{"compound": "tetragonal Nb2S5", "space_group": "I4/mmm", "method": "GFN1-xTB (tight binding)", "density of states within about 0.2 eV of the Fermi level [states/eV per atom]": 0.691}
{"compound": "trigonal MnCo2", "space_group": "P-3m1", "system": "+1% strain applied along the [1-100] axis", "method": "r2SCAN", "density of states within about 0.2 eV of the Fermi level [states/eV per atom]": 1.507, "mean Fermi velocity [10⁵ m/s]": 2.915}
{"compound": "cubic CdAl", "space_group": "Fd-3m", "method": "PBEsol", "remark": "doubtful", "density of states within about 0.2 eV of the Fermi level [states/eV per atom]": 0.359}
{"compound": "PdAl2Sn2", "space_group": "P-3m1", "method": "PBEsol", "density of states within about 0.2 eV of the Fermi level [states/eV per atom]": 0.418}
{"compound": "Cd2Bi", "space_group": "P6/mmm", "method": "LDA", "remark": "doubtful", "density of states within about 0.2 eV of the Fermi level [states/eV per atom]": 0.555}
{"compound": "tetragonal ordered Sn1.5Ge0.5C", "space_group": "I-4m2", "method": "PBEsol", "remark": "doubtful", "density of states within about 0.2 eV of the Fermi level [states/eV per atom]": 0.108}
{"compound": "HfZrN2", "space_group": "P-6m2", "method": "r2SCAN", "density of states within about 0.2 eV of the Fermi level [states/eV per atom]": 0.257}
{"compound": "orthorhombic ordered Zr0.5Ti0.5Si", "space_group": "Pmn2_1", "method": "PBEsol", "density of states within about 0.2 eV of the Fermi level [states/eV per atom]": 0.302}
{"compound": "Co4InTl", "space_group": "P-6m2", "method": "AM05", "density of states within about 0.2 eV of the Fermi level [states/eV per atom]": 1.814, "spin polarisation near the Fermi level [%]": -67.57, "largest spin moment on one atom [μB]": 1.355}
{"compound": "cubic ZnInGe", "space_group": "F-43m", "method": "PBE", "density of states within about 0.2 eV of the Fermi level [states/eV per atom]": 0.532, "mean Fermi velocity [10⁵ m/s]": 8.875}
{"compound": "hexagonal BaAlSi", "space_group": "P-6m2", "system": "biaxially strained by -0.5% in the (0001) plane", "method": "r2SCAN", "density of states within about 0.2 eV of the Fermi level [states/eV per atom]": 0.465, "mean Fermi velocity [10⁵ m/s]": 4.899, "energy relative to the unstrained cell [meV/atom]": 0.680, "mean in-plane stress, positive in tension [GPa]": -0.734}
{"compound": "trigonal Zr3Nb3C4", "space_group": "P-3m1", "system": "under 5 GPa pressure", "method": "PBEsol", "density of states within about 0.2 eV of the Fermi level [states/eV per atom]": 0.457}